Calculated properties

Compound; Space group; Case; Functional; Remark; Ionization potential (IP) [eV]
Cs₂AgAuCl₂Br₄(100) surface; I4/mmm, no. 139; slab thickness = 15.1 Å; r2SCAN; -; 6.30
Ni2PtF8; C2/m; (001) surface, 8.3 Å film; HISS; not the ground state; 9.97
SbAsTe₃; Pnma, no. 62; freestanding sheet, number of layers: 3; HSE06+D3; -; 4.98
LuO₂(010) surface; C2/m, no. 12; slab thickness = 7.1 Å; r²SCAN+SOC; -; 4.53
Li2CaBr4; C2/m; (110) surface, 16.2 Å film; r²SCAN+D3(BJ); -; 7.31
ordered SrSe₀.₈Te₀.₂(001) surface; I4/m, no. 87; slab thickness = 12.6 Å; r²SCAN+D3(BJ); -; 4.73
K₂AgVS₄(010) surface; Fddd, no. 70; slab thickness = 9.6 Å; PBEsol; -; 4.82
MgPbF₆(112̄0) surface; R3̄, no. 148; slab thickness = 8.0 Å; r²SCAN+SOC; -; 9.64
Rb₂LiCrI₆; -; thin film exposing the (101̄0) face, with a thickness of about 14 Å, orientation given in the ordered crystal's own axes; SOGGA; -; 5.11
YScCu₂O₄(112̄0) surface; P3̄m1, no. 164; slab thickness = 6.7 Å; HSE06; -; 4.95
Bi₂Sb₂Ga₂Te₉; -; freestanding sheet; SCAN+rVV10; -; 5.20
In₃Ga₂As₄Sb(112̄0) surface; R3m, no. 160; slab thickness = 6.4 Å; MS0; -; 5.04